First-principles data

When a 3-atom Al cluster on bare θ-TaN(0001), ending in Ta (unreacted with the surface) is calculated with RPBE (remark: the same calculation in r2SCAN+rVV10 missed its lab check), the energy of the heaped or upright form less the flat-lying form is 2.12 eV.
We ran GGA-PBEsol on a 3-atom W cluster on monolayer MoS2 (unreacted with the surface) (remark: the same calculation in r2SCAN+rVV10 missed its lab check; rests on an intact structure that is metastable against reacting with the surface) and found that its energy of the heaped or upright form less the flat-lying form is -0.02 eV.
We ran r²SCAN+rVV10 on monolayer WSe2 with an adsorbed Nb_6 cluster (without surface reaction) (remark: this method missed its lab check) and found that its energy of the heaped or upright form less the flat-lying form is -2.35 eV.
We ran r²SCAN+rVV10 on a 6-atom Ta cluster on bare β-Mo2N(001) (without surface reaction) (remark: this method missed its lab check; a larger cell may hold a lower, longer shape; rests on an intact structure that is metastable against reacting with the surface; the slab's magnetism may be an artefact) and found that its energy of the heaped or upright form less the flat-lying form is 0.45 eV.
When a 3-atom Pd cluster on monolayer h-BN (unreacted with the surface) is calculated with r²SCAN+rVV10 (remark: this method missed its lab check), the energy of the heaped or upright form less the flat-lying form is -0.28 eV.
When Au4 cluster on W(110) (without surface reaction) is calculated with r²SCAN+rVV10 (remark: this method missed its lab check; a larger cell may hold a lower, longer shape), the energy of the heaped or upright form less the flat-lying form is 0.81 eV.
When a 6-atom Ir cluster on bare NiAl(110) (unreacted with the surface) is calculated with r²SCAN+rVV10 (remark: this method missed its lab check; a larger cell may hold a lower, longer shape; rests on an intact structure that is metastable against reacting with the surface; the program warned about an electronic state), the energy of the heaped or upright form less the flat-lying form is 0.71 eV.
When iridium cluster (n = 5) on a bare MgO(100) substrate (without surface reaction) is calculated with r²SCAN+rVV10 (remark: this method missed its lab check; a larger cell may hold a lower, longer shape; the program warned about an electronic state; the flat form isn't level), the energy of the heaped or upright form less the flat-lying form is -1.66 eV.
When Fe4 cluster on Ru(0001) (without surface reaction) is calculated with RPBE (remark: the same calculation in r2SCAN+rVV10 missed its lab check; a larger cell may hold a lower, longer shape; its magnetic state differs between methods), the energy of the heaped or upright form less the flat-lying form is 1.08 eV.
We ran rev-vdW-DF2 on iridium cluster (n = 3) on a graphene support (without surface reaction) (remark: the same calculation in r2SCAN+rVV10 missed its lab check) and found that its energy of the heaped or upright form less the flat-lying form is -0.05 eV.
When Ta5 cluster on Ti(0001) (without surface reaction) is calculated with GGA-PBEsol (remark: the same calculation in r2SCAN+rVV10 missed its lab check; the program warned about an electronic state; the slab's magnetism may be an artefact), the energy of the heaped or upright form less the flat-lying form is 1.30 eV.
When a 4-atom Sn cluster on hydroxylated α-Al2O3(0001), with 15.3 bridging OH per nm² (unreacted with the surface) is calculated with rev-vdW-DF2 (remark: the same calculation in r2SCAN+rVV10 missed its lab check; may include a change of the surface itself; the flat form isn't level), the energy of the heaped or upright form less the flat-lying form is -0.08 eV.
When Ti_6 on ML 1T-HfS2 (without surface reaction) is calculated with rev-vdW-DF2 (remark: the same calculation in r2SCAN+rVV10 missed its lab check; its magnetic state differs between methods), the energy of the heaped or upright form less the flat-lying form is -0.12 eV.
When an adsorbed cobalt cluster of 6 atoms on the clean Ti-terminated TiN(111) surface (without surface reaction) is calculated with GGA-PBEsol (remark: the same calculation in r2SCAN+rVV10 missed its lab check; the slab's magnetism may be an artefact), the energy of the heaped or upright form less the flat-lying form is 1.72 eV.
When Au2 cluster on Cu(100) (without surface reaction) is calculated with GGA-PBEsol (remark: the same calculation in r2SCAN+rVV10 missed its lab check), the energy of the heaped or upright form less the flat-lying form is 1.81 eV.
We ran RPBE on Ni4 cluster on Co(0001) (without surface reaction) (remark: the same calculation in r2SCAN+rVV10 missed its lab check) and found that its energy of the heaped or upright form less the flat-lying form is 0.86 eV.
We ran GGA-PBEsol on a supported Ir cluster (4 atoms) on clean TiO2(110) in the rutile structure (without surface reaction) (remark: the same calculation in r2SCAN+rVV10 missed its lab check; depends on the slab's thickness) and found that its energy of the heaped or upright form less the flat-lying form is 0.02 eV.
We ran GGA-PBEsol on a 5-atom Ti cluster on bare tetragonal W2N(001), of the β-Mo2N type (unreacted with the surface) (remark: the same calculation in r2SCAN+rVV10 missed its lab check; a larger cell may hold a lower, longer shape; rests on an intact structure that is metastable against reacting with the surface; the surface is metastable, as it has a lower form) and found that its energy of the heaped or upright form less the flat-lying form is 0.86 eV.
When a 3-atom W cluster on monolayer WS2 (unreacted with the surface) is calculated with rev-vdW-DF2 (remark: the same calculation in r2SCAN+rVV10 missed its lab check; rests on an intact structure that is metastable against reacting with the surface; the flat form isn't level), the energy of the heaped or upright form less the flat-lying form is -0.02 eV.
We ran r²SCAN+rVV10 on W6 cluster on Pt(111) (without surface reaction) (remark: this method missed its lab check; rests on an intact structure that is metastable against reacting with the surface; the program warned about an electronic state) and found that its energy of the heaped or upright form less the flat-lying form is 0.21 eV.
When Au_2 on clean Ge(100)-p(2×2) with buckled dimers (without surface reaction) is calculated with rev-vdW-DF2 (remark: the same calculation in r2SCAN+rVV10 missed its lab check; may include a change of the surface itself), the energy of the heaped or upright form less the flat-lying form is 1.59 eV.
When a 6-atom Ta cluster on bare GaN(10-10) (unreacted with the surface) is calculated with r²SCAN+rVV10 (remark: this method missed its lab check; a larger cell may hold a lower, longer shape; rests on an intact structure that is metastable against reacting with the surface; the flat form isn't level), the energy of the heaped or upright form less the flat-lying form is 0.70 eV.
We ran r²SCAN+rVV10 on a 3-atom Pt cluster on bare β-Si3N4(0001) (without surface reaction) (remark: this method missed its lab check; a much lower form may have been missed; the surface is metastable, as it has a lower form) and found that its energy of the heaped or upright form less the flat-lying form is 3.61 eV.
When W_4 adsorbed on Cl-covered α-cristobalite SiO2(101) (4.9 Cl/nm²) (without surface reaction) is calculated with HSE06+D3(BJ)//r²SCAN+rVV10 (remark: the same calculation in r2SCAN+rVV10 missed its lab check; may include a change of the surface itself; rests on an intact structure that is metastable against reacting with the surface), the energy of the heaped or upright form less the flat-lying form is -1.19 eV.
We ran GGA-PBEsol on a 5-atom Ru cluster on monolayer MoSe2 (unreacted with the surface) (remark: the same calculation in r2SCAN+rVV10 missed its lab check; the flat form isn't level) and found that its energy of the heaped or upright form less the flat-lying form is -1.30 eV.
We ran RPBE on nickel cluster (n = 5) on a bare ZrN(100) substrate (without surface reaction) (remark: the same calculation in r2SCAN+rVV10 missed its lab check; the flat form isn't level) and found that its energy of the heaped or upright form less the flat-lying form is -0.58 eV.
We ran r²SCAN+rVV10 on a 4-atom Pd cluster on bare AlN(10-10) (unreacted with the surface) (remark: this method missed its lab check) and found that its energy of the heaped or upright form less the flat-lying form is 0.16 eV.
We ran RPBE on an adsorbed iridium cluster of 3 atoms on the clean W-terminated WC(0001) surface (without surface reaction) (remark: the same calculation in r2SCAN+rVV10 missed its lab check) and found that its energy of the heaped or upright form less the flat-lying form is 3.22 eV.
When a 2-atom Cu cluster on Si(110), with one H on each top Si atom (unreacted with the surface) is calculated with GGA-PBEsol (remark: the same calculation in r2SCAN+rVV10 missed its lab check; rests on an intact structure that is metastable against reacting with the surface), the energy of the heaped or upright form less the flat-lying form is 0.46 eV.
When a 4-atom Cu cluster on bare InP(110) (unreacted with the surface) is calculated with GGA-PBEsol (remark: the same calculation in r2SCAN+rVV10 missed its lab check; an atom lies within the surface; rests on an intact structure that is metastable against reacting with the surface), the energy of the heaped or upright form less the flat-lying form is -0.47 eV.
When Rh_4 on ML 1T-PtSe2 (without surface reaction) is calculated with rev-vdW-DF2 (remark: the same calculation in r2SCAN+rVV10 missed its lab check; rests on an intact structure that is metastable against reacting with the surface; the flat form isn't level), the energy of the heaped or upright form less the flat-lying form is -0.32 eV.
When Ir6 cluster on Ta(110) (without surface reaction) is calculated with RPBE (remark: the same calculation in r2SCAN+rVV10 missed its lab check), the energy of the heaped or upright form less the flat-lying form is 3.06 eV.